DFT results

| crystal | symmetry | case | theory | remark | result |
|---|---|---|---|---|---|
| amorphous-phase InGaZnO₄ | - | Ga atom (bonded to 4 O; to 5 O without the defect; 2.31 Å from the defect) at interstitial H (charge -1; as a hydroxyl; nearest metals Ga at 2.3 Å, Ga at 2.5 Å, Zn at 2.8 Å, In at 2.9 Å and In at 3.0 Å) | LAK on r2SCAN geometries | such values missed their lab check; a learned potential made the glass; it may ionize in a larger cell; metals trap two of the electrons, and in HSE06 such forms are almost never as stable as charge +1; includes a lasting rearrangement of the glass | ⁷¹Ga quadrupole coupling constant (C_Q) 19.0 MHz |
| the gas-phase reaction [InCl2(NEtMe)]2 → 2 InCl2(NEtMe) | - | - | ωB97M(2)//PBE0-D3(BJ) | not checked against measurements | ΔH_diss(298 K) 257.3 kJ mol⁻¹ |
| amorphous Si₃N₄ film surface with NH₂ and NH site densities of 4.3 and 4.3 nm⁻², respectively | - | reaction N-H* + Si2Cl6 → N-Si(SiCl3)Cl2* + HCl, 1.16 nm² surface unit cell, gas-phase pressure of 10 Pa | transition-state theory on rev-vdW-DF2//r2SCAN+rVV10 | not checked against measurements; its edge-sharing tetrahedra may be unusually reactive; one patch of a glass that a learned potential made; the adsorbed by-product has given its proton to another atom; the slab has a lower form | Arrhenius activation energy of the gaseous product's desorption step, 250 °C 0.64 eV; log10 of the first-order rate constant for desorption of the gaseous product in s⁻¹ at 250 °C 10.4 |
| clean (0001) facet of Ru | - | (cyclopentadienyl)trimethoxohafnium adsorbed on a full inhibitor layer of acetylacetone (enol) (bound by Hacac → C5H7O2* + ½ H2; 2.5 per nm²), surface cell area 1.57 nm² | r2SCAN+rVV10 | - | shortest H···H distance between the molecule and an inhibitor 2.02 Å; z(Hf, precursor) − z(top heavy atom, undisturbed layer) 0.2 Å; adsorbate net charge from Bader analysis -0.01 e |
| H-terminated Si(110) (one H per top-layer Si atom) | - | reaction Si-H* + B2H6 → Si-B2H5* + H2, surface cell area 1.25 nm² | rev-vdW-DF2//r2SCAN+rVV10 | not checked against measurements | ΔE, separated reactants → separated products 0.07 eV |
| CH₄ on amorphous SiO₂ bearing 4.1 nm⁻² F | - | molecularly adsorbed at 0.69 per nm² | r2SCAN+rVV10 | not checked against measurements; one small patch, and a learned potential made the glass; the surface is metastable, as it has a lower form | electronic adsorption energy ΔE_ads, exothermic negative -0.20 eV |
| 2H-WSe2 | P63/mmc | Au on W's site | r2SCAN+rVV10 with HSE06 band edges | - | zero-phonon line for hole capture in charge state -1 0.89 eV; lattice reorganization energy λ (h⁺ capture, initial q = -1) 0.06 eV; emission linewidth at 300 K for hole capture by the -1 charge state 0.13 eV |
| monoclinic hafnium dioxide | - | Te incorporated on the O sublattice, O site in a shell of 3 Hf, mean radius 2.08 Å, charge states +2 and +1 with net moments of 0 μB and 1 μB respectively | HISS | it has rearranged away from the named sites; one charge is never the lowest (negative U); this method missed its lab check | (+2/+1) charge transition level above the VBM 3.68 eV; (+2/+1) charge transition level below the CBM 2.90 eV |
| reaction Rh(cod)(Cp)* → Rh(cyclo[CH2CH2CHCHCH2CHCHCH])(Cp)* + H* on Rh(111) precovered with 10.2 H per nm² | - | 1.57 nm² cell, cod: 1,5-cyclooctadiene | rev-vdW-DF2 | this method missed its lab check on clean surfaces' barriers | forward barrier E_a,fwd, referenced to the adsorbed reactant 0.79 eV; change in transition-state energy from the clean surface, with both energies relative to the gas 0.14 eV |
| clean (110) facet of Mo | - | MoCl5 adsorbed on a full inhibitor layer of acetone (bound by acetone → C3H5O* + ½ H2; 4.6 per nm²), less one molecule per cell,, 1.54 nm² surface unit cell, gas-phase pressure of 10 Pa | transition-state theory on optB88-vdW//r2SCAN+rVV10 | not checked against measurements; the inhibitors move aside, over an unknown barrier; with estimated vibrations | log10 θ_mol,eq (fractional, non-reactive) at 400 °C 0.0 |
| the gas-phase dissociation PCl2(NCO) → PCl(NCO) + Cl | - | - | ωB97M-V//ωB97X-D3(BJ) | not checked against measurements | BDE at 0 K 3.33 eV |
| bare RuAl(110) | - | surface Ru atom (bonded to 6 Al and 4 Ru, and to C and Si of the adsorbate; 0.3 Å above the adsorbate-free surface's top heavy atom) beside reacted SiMe3F (split into C2H6FSi (on Ru) and CH3 (on Ru)), coverage 1.00 per nm² | r2SCAN ΔSCF on r2SCAN+rVV10 geometries | its lab check passed, but had no case like this; its calibration, in a metal, may not carry over; other products may be lower | E_B(Ru 3d5/2) (E_F = 0, calibrated to one experimental line) 279.15 eV |
| CH₂NC(CH₃)NC* → CHNC(CH₃)NC* + H* on Ir(111) | - | - | rev-vdW-DF2 | not checked against measurements | Δ_rE for separately adsorbed species -0.16 eV |
| bare TiN(100) slab | - | benzoic acid adsorbed, surface cell area 1.16 nm² | r2SCAN+rVV10 | not checked against measurements | molecular adsorption energy (negative if bound) -1.88 eV |